First-principles data

compound; space group; system; method; E_vac − EF [eV]; observed
AlCuTi(11-20) surface; P-6m2, #187; 4.2 Å thick layer; r2SCAN+rVV10; 4.52; -
Ag2CuSnSe4; I-4; (100) surface, 8.8 Å film; r²SCAN; 5.24; -
Cr2ScTe4(110) surface; C2/m, #12; 11.3 Å thick layer; GGA-PBEsol; 4.64; -
VWS4; Cm, #8; two-dimensional (2D) nanosheet, thickness of 2 layers; LDA; 6.17; -
SnTe5; P2/m; (100) surface, 11.0 Å film; GGA-PBEsol; 5.01; -
Nb2Ti(001) surface; Cmcm, #63; 7.1 Å thick layer; r²SCAN; 4.72; -
ZnCu2Sr2(100) surface; Immm, #71; 8.5 Å thick layer; HSE06; 2.57; -
hcp aluminium(10-11) surface; -; 15.3 Å thick layer; BLYP; 3.49; Al (phase not stated): work function 4.28 eV (polycrystal or average over low-index faces)
PtRhScY(110) surface; P4mm, #99; 11.7 Å thick layer; r²SCAN; 3.63; -
Al3IrCa3Si2(10-10) surface; P-62m, #189; 11.8 Å thick layer; r²SCAN; 2.91; -
HfYSb(100) surface; P4/nmm, #129; 8.5 Å thick layer; GGA-PBEsol; 3.75; -
CuAgHf2(110) surface; P4mm, #99; 11.7 Å thick layer; r2SCAN+SOC; 4.33; -
RhMg2Ca(010) surface; Pnma, #62; 11.7 Å thick layer; r2SCAN+SOC; 3.34; -
InCe2(11-20) surface; P63/mmc, #194; 5.4 Å thick layer; GGA-PBEsol; 3.73; -
Ru5Nb2Ta(100) surface; Pbam, #55; 8.1 Å thick layer; GGA-PBEsol; 4.31; -
Ir2SrSi2(100) surface; I4/mmm, #139; 16.4 Å thick layer; r2SCAN+SOC; 4.09; -